Simulation summary

a mean-field microkinetic model on optB88-vdW//rev-vdW-DF2 (worse than guessing on published processes) gives plasma-free ALD of Mo metal on Mo(110) by successive pulses of Mo(C6H6)(CO)3, O2 and H2 (doses: 10 Pa for 2 s then 100 Pa for 10 s then 100 Pa for 10 s, with 5 s purges) (remark: this model missed its lab check; the model has no sink for the precursor's carbon, so any that stays limits growth; saturation is unsure, as dense layers rebuild the surface; no growth of Mo, with solid MoO2 favoured; that may be false, as this functional puts deposition too far uphill; the lack of growth may be false, as a ligand can't leave in the model) a net Mo growth per cycle (100 °C) of 0.00 atoms/nm² and a net Mo growth per cycle (200 °C) of 0.00 atoms/nm².